{"formula": "W2B", "sg": "I4/mcm", "case": "+1.5% biaxial strain in the (110) plane", "xc": "r²SCAN", "strain perpendicular to the (110) plane [%]": -1.119}
{"formula": "hexagonal CsScTe2", "sg": "P63/mmc", "xc": "LDA", "θD^el [K]": 198.9}
{"formula": "tetragonal NaMgTlF4", "sg": "I4mm", "xc": "GGA-PBEsol", "directional harmonic mean hole mass ⟨1/mh*⟩⁻¹ [mₑ]": 0.979}
{"formula": "orthorhombic WMoRu2", "sg": "Cmmm", "xc": "HSE12", "calculated band gap [eV]": 0.00}
{"formula": "orthorhombic CaCdHgF6", "sg": "Imm2", "xc": "r²SCAN", "remark": "without LO-TO splitting", "ω_max(Γ) [1/cm]": 381}
{"formula": "D022 TaPd3", "case": "+1.2% [100] uniaxial strain", "xc": "HSE", "lowest zone-centre optic mode frequency (negative when imaginary) [1/cm]": 118.2}
{"formula": "Ca3AuAl3Si2", "sg": "P-62m", "xc": "r²SCAN", "volume per atom [Å³ per atom]": 20.3}
{"formula": "half-Heusler ZrPdGe", "xc": "LDA", "volume per atom [Å³ per atom]": 18.4}
{"formula": "Ca3La3Rh3Pd2Pt", "sg": "C2", "xc": "r²SCAN", "mass density [g/cm³]": 7.421, "average nearest-neighbor distance ⟨dNN⟩ [angstrom]": 2.865, "lattice parameter a [angstrom]": 9.272, "cell length b [angstrom]": 11.23, "length of lattice vector c [angstrom]": 5.772, "cell angle beta (conventional cell) [deg]": 111.0}
{"formula": "rhombohedral SnZrI6", "sg": "R-3", "xc": "r2SCAN+D3(BJ)", "remark": "without LO-TO splitting", "ω_max(Γ) [1/cm]": 162}
{"formula": "WO3", "sg": "Pm-3m", "case": "+4.5% shear strain between [001] and [110]", "xc": "CHGNet 0.3.0 (machine-learned potential)", "remark": "without LO-TO splitting", "ω_max(Γ) [1/cm]": 524}
{"formula": "tetragonal TiNbZn6", "sg": "P4/mmm", "xc": "PET-OMat-S (machine-learned potential)", "volume per atom [Å³ per atom]": 15.2}
{"formula": "In2Ga2AlSb5", "sg": "I-4m2", "xc": "r2SCAN+rVV10", "calculated band gap [eV]": 0.50}
{"formula": "orthorhombic TiRu2RhAl2", "sg": "Cmmm", "case": "-1.2% [010] uniaxial strain", "xc": "MACE-MPA-0 (machine-learned potential)", "remark": "without LO-TO splitting", "ω_max(Γ) [1/cm]": 326}
{"formula": "trigonal Zr2Nb2VN5", "sg": "P3m1", "xc": "rSCAN", "remark": "doubtful: it includes the strain energy of another functional's geometry", "formation energy from the elements [eV atom⁻¹]": -1.39}
{"formula": "cubic PtPd6Cu", "sg": "Fm-3m", "xc": "SevenNet-l3i5 (machine-learned potential)", "polycrystalline longitudinal elastic wave velocity vl [km/s]": 4.402, "isotropic aggregate VS [km/s]": 2.077, "θD^el [K]": 281.6}